Crystal; Theory; E_f [eV per atom]
orthorhombic cesium lead bromide; hybrid DFT (HSE06); -1.4
A15 V3Ir; HSE06+D3; -0.6